Simulation summary

crystal & space group & case & method & result \\
\hline
Cd2HgS2Se & P3m1 & - & PBE & lattice constant a 4.278 Å; lattice constant c 10.47 Å \\
Cs2MgZnF6 & Fm-3m & Sb replacing Zn, 1 out of 4 & r²SCAN & lattice constant a 8.545 Å; mean distance from the doped site to its 6 nearest neighbours 2.368 Å; change in volume per atom 5.173 % \\